{"compound": "distorted cubic TaN(100) without adsorbates", "system": "surface Ta atom (bonded to 5 N, and to S of the adsorbate; 0.1 Å below the adsorbate-free surface's top heavy atom) beside reacted SF4 (split into S (on Ta) and 4 × F (on Ta)), coverage 0.65 per nm²", "method": "PBEsol ΔSCF on r²SCAN+rVV10 geometries", "remark": "its lab check passed, but had no case like this; the thin slab distorts; the surface is metastable, as it has a lower form; the slab is probably too thin, so it may be 0.4 eV off; other products may be lower", "Ta 4f7/2 core-level shift with respect to the substrate line [eV]": 0.28}